DFT results

According to GGA-PBE, a (110)-oriented surface of CsCl-type IrAl (12.7 Å thick film) has a DOS within ~0.2 eV of E_F of 0.280 states/eV per atom.